BaO8Ru2Sr (R-3, No. 148) was studied in DFT (r2SCAN), where its computed smallest direct band-gap energy Eg,dir equals 1.30 eV.
Na2O13W4 (C2/m, No. 12) was studied in DFT (r2SCAN), where its energy separation ΔE to the next valence band equals 0.08 eV.
Within DFT (r2SCAN), Al2O12P3Rb3 (Cmc21, No. 36) is found to have an elastic tensor component C11 of 112 GPa, an elastic tensor component C12 of 20.9 GPa, an elastic tensor component C13 of 22.1 GPa, an elastic tensor component C22 of 33.1 GPa, an elastic tensor component C23 of 24.8 GPa and an elastic tensor component C33 of 83.2 GPa.
Within DFT (r2SCAN), AlPd2ScSr (I-4m2, No. 119) is found to have a ρλ along the worst axis of 18.1 ×10⁻¹⁶ Ω m².
Fr2LiBiBr6 (Fm-3m) was studied in r2SCAN+rVV10, where its CBM effective mass equals 0.53 m0.
Au2Ba4In (Cmmm, No. 65) was studied in DFT (r2SCAN), where its Im ε_inter at ħω = 3 eV equals 4.5 and its Im ε_inter at ħω = 5 eV equals 3.9.
Within r2SCAN+rVV10, Br6HgThTl2 (R3, No. 146) is found to have a formation enthalpy of -1.3 eV per atom.
Within DFT (r2SCAN), AlCaY (P63/mmc, No. 194) is found to have a formation enthalpy of -0.3 eV per atom.
Gd2Ni2Cu (Immm) was studied in DFT (r2SCAN), where its electric field gradient (EFG) Vzz at gadolinium nuclei equals 9.23 ×10²¹ V/m², its ηQ(Gd) equals 0.21, its magnitude of the Gd quadrupole coupling constant equals 283 MHz, its maximum gadolinium nuclear quadrupole resonance (NQR) frequency equals 143 MHz, its electric field gradient (EFG) Vzz at nickel nuclei equals 6.16 ×10²¹ V/m² and its ηQ(Ni) equals 0.27.
Within DFT (r2SCAN), Al2HoNi (Cmcm, No. 63) is found to have an electric field gradient (EFG) Vzz at nickel nuclei of 2.96 ×10²¹ V/m², a ηQ(Ni) of 0.16, a magnitude of the Ni quadrupole coupling constant of 11.6 MHz, a maximum nickel nuclear quadrupole resonance (NQR) frequency of 5.82 MHz, an electric field gradient (EFG) Vzz at aluminum nuclei of 2.16 ×10²¹ V/m² and a ηQ(Al) of 0.17.
GeInPd6Sr2 (C2/m, No. 12) was studied in DFT (r2SCAN), where its elastic tensor component C11 equals 110 GPa, its elastic tensor component C12 equals 61.9 GPa, its elastic tensor component C13 equals 57.8 GPa, its elastic tensor component C22 equals 119 GPa, its elastic tensor component C23 equals 54.6 GPa and its elastic tensor component C33 equals 106 GPa.
Within DFT (r2SCAN), Y3InB (Pm-3m) is found to have a 4d-projected electron count per Y site in the occupied bands of 1.9, a barycentre of the filled part of the Y 4d band referenced to the Fermi energy of -1.23 eV, a 5s-projected electron count per In site in the occupied bands of 1.2, a barycentre of the filled part of the In 5s band referenced to the Fermi energy of -4.81 eV, a 5p-projected electron count per In site in the occupied bands of 2.7 and a barycentre of the filled part of the In 5p band referenced to the Fermi energy of -0.77 eV.